Crystal; Space group; System; Theory; Remark; Result
InN5Sc2Y2; R3m, No. 160; -3% biaxial strain in the (11-20) plane; PBE; -; "reciprocal of the direction-averaged inverse hole effective mass 0.610 m_0; strain energy per atom 29.30 meV atom⁻¹; average in-plane stress (σxx + σyy)/2 (tensile > 0) -12.30 GPa"
WS2; -; sheet, +1% biaxial strain in its plane; PBE; -; "avg. NN distance rNN 2.427 Å; vertical height h between the lowest and highest atoms 3.121 Å; minimum first-shell coordination distance d_min of S 2.427 Å; distance from S to its farthest first-shell neighbor 2.427 Å"
ordered Ge0.25Si0.75; P-4m2, No. 115; +2.4% biaxial strain in the (100) plane; PBEsol; doubtful: the gap is so narrow that the bands may be crossed or inverted; theoretical min. direct gap 0.314 eV
ordered Cd0.5Zn0.5Se0.5Te0.5; P3m1, No. 156; -; PBEsol; without LO-TO splitting; highest-frequency Γ mode without LO–TO splitting 206 cm^-1
InGaAlP3; Imm2; -; GW (G0W0 from PBE); -; theoretical min. direct gap 2.277 eV
ordered Cd0.5Hg0.5Br2; P-4m2, No. 115; -; LDA; -; atomic volume 30.7 Å^3/atom
AuSn2; Pbca, No. 61; +1.5% biaxial strain in the (001) plane; PBE; -; "average DOS within approximately ±0.4 eV of the Fermi level 0.398 states/eV per atom; strain energy per atom 3.491 meV atom⁻¹; average in-plane stress (σxx + σyy)/2 (tensile > 0) 1.550 GPa"
MoSSe; -; freestanding sheet, +1% biaxial strain in its plane; HSE06; -; theoretical energy band gap 1.86 eV